Formula & Symmetry & Case & Functional & Remark & ΔE_sub [eV] \\
\hline
triclinic AgPdF₆ & P1̄ & substitutional chlorine impurity at the fluorine site (ClF) (site 1 of 6), 1 of 36 replaced & SevenNet-0 (machine-learned potential) & doubtful & 1.17 \\
monoclinic Ga₂B₅N₆As & Cm & substitutional cadmium impurity at the gallium site (CdGa) (3-fold site), 1 of 6 replaced & PET-OMat-S (machine-learned potential) & - & 2.68 \\
orthorhombic magnesium monosulfide (MgS) & Pmmn & substitutional calcium impurity at the magnesium site (CaMg) (site 2 of 2), 1 of 24 replaced & LDA & doubtful: it includes the strain energy of another functional's geometry & -0.93 \\
orthorhombic Si₄C₃Ge & Pmn2₁ & substitutional boron impurity at the carbon site (BC) (site 1 of 3), 1 of 12 replaced & LDA & doubtful: it includes the strain energy of another functional's geometry & -0.10 \\
HfTi5C2N4 & Pmm2 & Zr substituting for Ti (site 5 of 5), 1 in 20 & r2SCAN & - & 0.16 \\
hexagonal CuY₂As₂ & P6₃/mmc & substitutional lanthanum impurity at the yttrium site (LaY), 1 of 12 replaced & r2SCAN & - & 0.08 \\
monoclinic TaSn₂VSe₈ & P2/m & substitutional bismuth impurity at the selenium site (Bi_{Se}) (next to 1 Sn and 2 Ta), 1 of 16 replaced & SevenNet-l3i5 (machine-learned potential) & doubtful: it includes the strain energy of another functional's geometry & 1.44 \\
hexagonal NiTiSi & P6̄2m & substitutional gallium impurity at the silicon site (GaSi) (next to 3 Ni and 6 Ti), 1 of 9 replaced & HSE06 & - & 1.21 \\
monoclinic BiBa₂SbO₆ & C2/m & substitutional hafnium impurity at the bismuth site (HfBi), 1 of 4 replaced & r2SCAN & doubtful & -5.68 \\
orthorhombic barium yttrium oxide (BaY₂O₄) & Cmcm & substitutional scandium impurity at the barium site (ScBa), 1 of 4 replaced & PET-MAD-S 1.6 (machine-learned potential) & - & 0.50 \\
orthorhombic CaSr₂NAs & Imma & substitutional phosphorus impurity at the arsenic site (PAs), 1 of 8 replaced & optPBE-vdW & doubtful: it includes the strain energy of another functional's geometry & 0.25 \\
cupric molybdate-III & P1̄ & substitutional antimony impurity at the copper site (SbCu), 1 of 4 replaced & PBEsol & not the ground state & -2.01 \\
In5GaAs6 & P3m1 & N substituting for As (site 6 of 6), 1 in 18 & PBEsol & - & 1.03 \\
trigonal Sn₅Ge₇ & P3 & substitutional boron impurity at the germanium site (BGe) (next to 4 Sn), 1 of 21 replaced & PBEsol & - & 0.79 \\
orthorhombic GaNi₅Ir₂ & Fmmm & substitutional germanium impurity at the gallium site (GeGa), 1 of 4 replaced & r2SCAN & - & 0.35 \\
chalcopyrite cadmium germanium diarsenide & - & substitutional lutetium impurity at the cadmium site (LuCd), 1 of 8 replaced & PET-OMat-S (machine-learned potential) & - & -1.12 \\